Computed values

PbMg16Hf15N32 in #115, (1 0 2) surface plane; r2SCAN meta-GGA (remark: may be polar); surface energy σ 1.7 J/m2
A15 Mo3Pt in #223, (1 1 1) surface plane; r2SCAN meta-GGA; surface energy σ 2.9 J/m2
ZrNb2Cl6 in #2, (0 1 0) surface plane; r2SCAN+rVV10; surface energy σ 0.2 J/m2
YB2C2 in #55, (0 0 1) surface plane, different surface termination; r2SCAN meta-GGA; surface energy σ 2.1 J/m2
NiAl4GeO9 in #2, (0 0 1) surface plane; r2SCAN+U; surface energy σ 1.5 J/m2
V5B6 in #51, (1 1 0) surface plane; r2SCAN meta-GGA; surface energy σ 3.3 J/m2
Pt4CuAl in #11, (0 0 1) surface plane; r2SCAN meta-GGA; surface energy σ 1.2 J/m2
K2TiO3 in #9, (0 1 0) surface plane; r2SCAN meta-GGA; surface energy σ 0.5 J/m2
CrVO5 in #11, (1 0 3) surface plane; r2SCAN+U+rVV10; surface energy σ 0.5 J/m2
Pd6PtGeTe2 in #107, (0 0 1) surface plane; r2SCAN meta-GGA; surface energy σ 0.4 J/m2
PdIn16Ge7S32 in #12, (1 0 1) surface plane; r2SCAN meta-GGA; surface energy σ 0.2 J/m2
Fe6Ge2P in #189, (10-10) surface plane; r2SCAN meta-GGA; surface energy σ 1.5 J/m2
TiCr2 in #129, (0 0 1) surface plane; r2SCAN meta-GGA; surface energy σ 1.5 J/m2
Zr3O3N2 in #2, (1 -1 1) surface plane; r2SCAN meta-GGA; surface energy σ 1.1 J/m2
LaPaB4C2 in #166, (10-17) surface plane; r2SCAN meta-GGA; surface energy σ 1.7 J/m2
Sc5Os4Ga in #65, (1 1 0) surface plane; r2SCAN meta-GGA; surface energy σ 2.0 J/m2